Computed values

Si3H [P-3m1], +2% biaxial strain in the (0001) plane, other dimensions held | LDA | lowest optical phonon at the zone centre (negative if imaginary): 77.41 cm⁻¹
Cd3HgS2Se2 [Pm] | Stillinger-Weber (force field) | lowest optical phonon at the zone centre (negative if imaginary): 67.77 cm⁻¹
1T-HfSe2 [P-3m1], -0.75% biaxial strain in the (0001) plane | LDA | lowest optical phonon at the zone centre (negative if imaginary): 96.72 cm⁻¹
VTiCN [P4/mmm] | GFN1-xTB (tight binding) | lowest optical phonon at the zone centre (negative if imaginary): 234.7 cm⁻¹
ZnSe [P6_222] | PET-OMAD-S (machine-learned potential) | lowest optical phonon at the zone centre (negative if imaginary): 45.61 cm⁻¹
CoNi2Ag3 [Cm] | PET-OMat-S (machine-learned potential) | lowest optical phonon at the zone centre (negative if imaginary): 72.43 cm⁻¹
Ta5HfC6 [P-3m1] | PET-MAD-S 1.6 (machine-learned potential) | lowest optical phonon at the zone centre (negative if imaginary): 69.04 cm⁻¹
ceria (CeO2) [Fm-3m], -2% biaxial strain in the (111) plane | PBEsol | lowest optical phonon at the zone centre (negative if imaginary): 281.4 cm⁻¹ | mean electronic relative permittivity: 7.712 | long-wavelength refractive index (mean over directions): 2.777 | birefringence (extraordinary less ordinary index): -0.088 [experiment: unstrained CeO2 (fluorite, Fm-3m): electronic permittivity = 5.31, refractive index = 2.2 (infrared)]
MoIrSi [F-43m] | PBE | lowest optical phonon at the zone centre (negative if imaginary): 237.6 cm⁻¹
B1 AgCl, +0.8% biaxial strain in the (111) plane | GFN1-xTB (tight binding) | lowest optical phonon at the zone centre (negative if imaginary): 120.3 cm⁻¹
NbPbSi2Ge4 [Pm] | SevenNet-l3i5 (machine-learned potential) | lowest optical phonon at the zone centre (negative if imaginary): 37.12 cm⁻¹
Cu2AlGaO4 [P-3m1] | PBE | lowest optical phonon at the zone centre (negative if imaginary): 62.46 cm⁻¹